| formula | space group | system | functional | result |
|---|---|---|---|---|
| tetragonal Sr₄GeS₅ | I4 | P = 2 GPa | DFT-HSE06 | calculated Eg (direct) 3.418 eV |
| trigonal AlIn₂P₂As | P3̄m1 | - | WC | electronic density of states near the Fermi level (within about 0.2 eV) 0.437 states/eV per atom |
| triclinic Bi₃SnIn₅Te | P1 | - | DFT-r2SCAN | theoretical density 6.364 g/cm3; average distance from each atom to its closest neighbor 2.864 angstrom; lattice parameter a 6.708 angstrom; length of lattice vector b 8.214 angstrom; c-axis lattice parameter 8.221 angstrom; mean bond length at the Bi site for 4-fold coordination 2.923 angstrom |
| Ni2GaSi | P63/mmc | - | MACE-MPA-0 (machine-learned potential) | volume 12.6 Å^3/atom |
| hexagonal Y₂CN₂O₂ | P6₃/mmc | uniaxially strained by +2.25% along [0001], zero transverse strain | DD-r2SCANH | calculated energy gap 6.23 eV |
| hexagonal CdMgBa | P6̄m2 | keeping the BaMgAg lattice | PET-OMAD-S (machine-learned potential) | softest optical mode frequency at q = 0 (negative if unstable) 72.42 cm⁻¹ |
| monoclinic In₂GaAsBi₂ | Cm | keeping the In₂GaAsSb₂ lattice | SCAN | electronic density of states near the Fermi level (within about 0.2 eV) 0.371 states/eV per atom |
| stannite CoCu₂GeSe₄ | - | - | DFT-r2SCAN | largest single-site spin moment (m_max) 2.111 μB |